Calculated properties

YSc5N6 (C2/m), Zr on Y's site by r2SCAN with HSE06 band edges (remark: further charges may be stable; Its formation energy is below zero at every Fermi level, so either the crystal takes up this defect in bulk, or a competing phase that would limit it isn't listed) -> transition level above valence band (+1/0) 0.95 eV, transition level below conduction band (+1/0) 0.00 eV
CaP2O6 (Cc, #9), Na(Ca), on the 4a site, fractional coordinates 0, 0.05, 0 by r2SCAN with HSE06 band edges (remark: further charges may be stable) -> transition level above valence band (0/-1) 2.02 eV, transition level below conduction band (0/-1) 5.68 eV
Pd3P2Se6S2 (P-3m1, #164) by r2SCAN+rVV10 -> exfoliation energy 24.6 meV/Å², exfoliation energy 84 meV/atom, layer ionisation energy 6.37 eV, layer electron affinity 4.77 eV
ordered Hg0.75Cd0.25S (I-42m, #121), Li(Hg), Wyckoff 4d, x = 0, y = 0.5, z = 0.25 by r2SCAN+rVV10 with HSE06 band edges -> transition level above valence band (+1/-1) 0.19 eV, transition level below conduction band (+1/-1) 0.63 eV
bixbyite In2O3, P(O) by HSE06 (remark: further charges may be stable) -> transition level above valence band (+3/+1) 2.15 eV, transition level below conduction band (+3/+1) 0.45 eV, transition level above valence band (+1/0) 2.57 eV, transition level below conduction band (+1/0) 0.03 eV
ordered Hg0.25Cd0.75Te (I-42m, #121) by r2SCAN+rVV10 -> volume 34.6 Å³ per atom
Na2CrO4(001) surface (Cmcm, #63), half a plane of Na termination above O, from the bulk band edges by HSE06 -> electron affinity 2.88 eV
NiMn4O8 (C2/m), (20-1) surface, ending in half a plane of Ni over 2 O, from the bulk band edges by r2SCAN+U -> ionization potential 5.38 eV
scheelite-type SrMoO4, F(O) by r2SCAN with HSE06 band edges -> transition level above valence band (+1/0) 3.76 eV, transition level below conduction band (+1/0) 1.49 eV
BaNb4O6 (P4/mmm, #123), dilute Te solute by r2SCAN (remark: it replaces O) -> heat of solution at saturation 5.65 eV, change of volume 24.7 Å³ per solute atom
PtHg2(110) surface (P4/mmm, #123), half a plane of Hg termination above Pt by r2SCAN -> outer atoms move out from slab middle (Hg) 0.49 Å
CsN3O4(110) surface (Pca21, #29), Cs termination above O and Cs, from the bulk band edges by HSE06 -> ionization potential 7.08 eV
melilite-type Sr2ZnGe2O7(110) surface, GeO termination above 2 O, from the bulk band edges by r2SCAN -> electron affinity 3.01 eV
YCr4C4(110) surface (I4/m, #87), half a plane of Y termination above C by r2SCAN -> tensile surface stress averaged over directions -0.7 N/m
Ba2Ga2SiO7 (P21), (001) surface, ending in BaO over GaO, from the bulk band edges by r2SCAN -> ionization potential 5.58 eV
BaRu2Ge2 (Fddd), dilute Mg solute by r2SCAN (remark: it replaces Ba; with a chemical potential of -1.6 eV for the replaced atom) -> heat of solution from its element 0.73 eV